Calculated properties

Compound  Symmetry  System  Theory  Remark  Result
Li$_4$SSe  #123  -  DFT (PBEsol)  -  unit-cell parameter a 4.123 Å; unit cell dimension c 5.846 Å; volumetric mass density 2.320 g/cc; average nearest-neighbour interatomic distance 2.508 Å; closest atom–atom distance 2.498 Å
BaZnOS  #156  -  r2SCAN meta-GGA  -  unit-cell parameter a 4.021 Å; unit cell dimension c 6.125 Å
BaSc2Pt2  I4/mmm  -  r2SCAN meta-GGA  -  unit-cell parameter a 4.542 Å; unit cell dimension c 11.84 Å
Co7NiB8  Pm  -  r2SCAN meta-GGA  -  unit-cell parameter a 5.217 Å; b 3.014 Å; unit cell dimension c 7.738 Å
cubic HfV$_2$O$_7$  #205  In atom occupying a Hf lattice site, 1 in 4  r2SCAN meta-GGA  -  unit-cell parameter a 8.903 Å; average bond length at the dopant site (6 nearest neighbors) 2.127 Å; relative change in volume per atom 1.011 %
Ni$_2$GeO$_4$  #227  Li atom occupying a Ge lattice site, 1 in 4  r2SCAN meta-GGA  -  unit-cell parameter a 8.198 Å; average bond length at the dopant site (4 nearest neighbors) 1.996 Å; relative change in volume per atom -0.918 %
intermetallic MnFe$_8$Co$_3$Ni$_4$  #99  Ge atom occupying a Ni lattice site (site 4 of 4), 25% Ge  DFT (PBEsol)  doubtful  unit-cell parameter a 2.517 Å; unit cell dimension c 27.40 Å; average bond length at the dopant site (12 nearest neighbors) 2.508 Å; relative change in volume per atom 1.927 %
Pt$_5$S$_2$Se$_6$Te$_2$  #8  -  r2SCAN+D3(BJ)  -  unit-cell parameter a 32.49 Å; b 3.753 Å; unit cell dimension c 5.243 Å
lead bismuth iodide (Pb$_2$BiI)  #166  -  r2SCAN meta-GGA  -  unit-cell parameter a 4.716 Å; unit cell dimension c 23.49 Å; volumetric mass density 8.262 g/cc; average nearest-neighbour interatomic distance 3.281 Å; I–neighbour distance averaged over the 6 closest atoms 3.519 Å
CuInSiTe$_4$  #82  Se atom occupying a Te lattice site, 1 in 20  HSE06 hybrid DFT  -  unit-cell parameter a 6.258 Å; unit cell dimension c 11.28 Å; average bond length at the dopant site (3 nearest neighbors) 2.481 Å; relative change in volume per atom -0.988 %
indium aluminum arsenide (In$_5$AlAs$_6$)  #2  -  r2SCAN meta-GGA  -  unit-cell parameter a 3.956 Å; b 7.980 Å; unit cell dimension c 8.896 Å
Sr$_8$Ca$_2$B$_6$PN$_{11}$  #99  -  r2SCAN meta-GGA  -  unit-cell parameter a 7.645 Å; unit cell dimension c 7.922 Å